| crystal | system | method | remark | initial-state contribution to the O 1s binding energy shift from the average over O atoms in the defect-free film [eV] | O 1s binding energy shift in the initial-state approximation, relative to the same atom without the defect [eV] |
|---|---|---|---|---|---|
| InGaZnO4 (amorphous) | O atom (bonded to 1 In and 2 Ga; to 1 In, 2 Ga and 1 Zn without the defect; 2.51 Å from the defect) at an O vacancy (charge +2; the missing O was bonded to 2 In and 1 Ga; nearest metals In at 2.3 Å, Ga at 2.9 Å, In at 3.0 Å, Ga at 3.7 Å and Ga at 3.8 Å) | r²SCAN | not checked against measurements; a learned potential made the glass; without the cell's charged background, about 0.2 eV higher per unit of positive charge; with the core hole its sign may differ | 0.58 | 0.04 |
| amorphous mixed oxide of indium, gallium and zinc in the atomic proportions 2:1:2 | O atom (bonded to 1 In and 3 Zn; 2.84 Å from the defect) at interstitial H (charge -1; as a hydroxyl; nearest metals In at 2.6 Å, In at 2.6 Å, Zn at 2.7 Å, Zn at 2.8 Å and Zn at 3.0 Å) | r²SCAN | not checked against measurements; a learned potential made the glass; it may ionize in a larger cell; metals trap two of the electrons, and in HSE06 such forms are almost never as stable as charge +1; includes a lasting rearrangement of the glass; without the cell's charged background, about 0.2 eV higher per unit of positive charge; with the core hole its sign may differ | 0.04 | 0.14 |
| amorphous indium gallium oxide with an atomic In:Ga ratio of 1:1 | O atom (bonded to 2 In and 1 Ga; 2.94 Å from the defect) at an O vacancy (charge +2; the missing O was bonded to 2 In and 1 Ga; nearest metals In at 2.2 Å, In at 2.4 Å, Ga at 2.8 Å, Ga at 3.1 Å and Ga at 3.4 Å) | r²SCAN | not checked against measurements; a learned potential made the glass; includes a lasting rearrangement of the glass; without the cell's charged background, about 0.2 eV higher per unit of positive charge; with the core hole its sign may differ | 0.15 | 0.39 |